DFT results

DD-PBE0 on HSE06 geometries run on antiferrodistortive SrTiO3, Al incorporated on the Ti sublattice neighboring F incorporated on the O sublattice, charge +1, spin 1/2, on the O site with 4 Sr and 2 Ti at a mean 2.49 Å, about C1 symmetry, nucleus: O with 1 Al at 1.87 Å, 1 Ti at 2.18 Å and 3 Sr at 2.72 to 2.82 Å, with the most spin, mean of 2 alike (remark: some of the distortion may be the host's own) finished: isotropic ¹⁷O hyperfine coupling a = -36.2 MHz, axial ¹⁷O hyperfine coupling b (A∥ = a + 2b) = -69.8 MHz, quadrupole coupling eQVzz/h of ¹⁷O = -7.55 MHz, net spin on the atom (in its Voronoi cell) = 0.445 electrons
r2SCAN ΔSCF on r2SCAN+rVV10 geometries run on a-HfO2 (6.7 OH/nm²), Cl atom (in Cl5W; bonded to W; Cl-W 2.27 Å; one of 3 alike) of reacted WCl6 (split into Cl5W (on Hf and O) and Cl (on Hf)), adsorbed at a surface density of 0.84 × 10¹⁴ per cm² (remark: not checked against measurements; one small patch, and a learned potential made the glass; other products may be lower) finished: initial-state part of the Cl 2p3/2 shift (relative to Cl bonded to W in gaseous WCl6) = -0.67 eV
HSE06 run on Mg3CdTe4 (P-43m), Na on Cd's site, an ordered alloy, with the pure elements as reservoirs (remark: a lower state may be missing; not checked against measurements) finished: formation energy with Fermi level in mid gap = 0.00 eV, most stable charge with Fermi level in mid gap = -1 e, formation energy with Fermi level at valence band top (charge +1) = 0.95 eV, formation energy with Fermi level at valence band top (charge -1) = 1.37 eV
r2SCAN on HSE06 geometries run on C-type Y2O3, Ge incorporated on the Y sublattice neighboring Zr incorporated on the Y sublattice, charge +1, spin 1/2, on the Y site with 6 O at a mean 2.28 Å and the Y site with 6 O at a mean 2.28 Å, about C1 symmetry, nucleus: O with 3 Y at 2.23 to 2.26 Å and 1 Ge at 2.46 Å, 2.46 Å from the atom with the most spin (remark: this charge is never the stable one; in a test radical the isotropic part was over 25% off the all-electron value) finished: isotropic ¹⁷O hyperfine coupling a = -55.1 MHz, axial ¹⁷O hyperfine coupling b (A∥ = a + 2b) = -14.7 MHz
rev-vdW-DF2 run on interstitial F atom in the subsurface layers of the Si/Ti-terminated TiSi(210) slab, axes b < c < a, the most weakly bound atom of an adsorbed layer of 10.3 F atoms/nm² (10 per cell), with the others left on the surface, most stable site 2.15 to 4.3 Å deep finished: vibrational frequency of F in the fixed host (lowest of three modes) = 246 cm⁻¹, vibrational frequency of F in the fixed host (middle of three modes) = 312 cm⁻¹, vibrational frequency of F in the fixed host (highest of three modes) = 374 cm⁻¹
r2SCAN molecular dynamics run on WS2, S primary knock-on atom (PKA), 2H, 3-fold W-coordinated, 150 atoms at 0 K, r2SCAN+rVV10 cell, knock-on direction ~3° off [0001], 47° off a bond direction, 0.2 Å miss distance to the S atom 3.1 Å downstream, E_PKA = 35.7 eV, one trajectory finished: number of vacant S sites left = 1, number of vacant W sites left = 0.00, number of atoms left out of place (interstitial, shifted or on another element's site) = 1, number of atoms that took a like atom's site = 0.00, final distance of the struck atom from its site = 0.2 Å
HSE06 run on monoclinic ZrO2 (P2_1/c), C incorporated on the O sublattice neighboring Cl incorporated on the O sublattice, charge 0, spin 1/2, on the O site with 4 Zr at a mean 2.21 Å and the O site with 3 Zr at a mean 2.09 Å, about C1 symmetry, nucleus: C with 4 Zr at 2.20 to 2.31 Å and 1 Cl at 2.49 Å, part of the defect and with the most spin (remark: this charge is never the stable one) finished: isotropic ¹³C hyperfine coupling a = 28.2 MHz, axial ¹³C hyperfine coupling b (A∥ = a + 2b) = 56.3 MHz, net spin on the atom (in its Voronoi cell) = 0.655 electrons, net s spin on the atom (in its PAW sphere) = 0.015 electrons, net p spin on the atom (in its PAW sphere) = 0.325 electrons
RPBE + defect scattering theory run on Ta (Im-3m), interstitial O next to a vacancy of Ta finished: residual resistivity in the dilute limit = 8.02 μΩ cm per at.%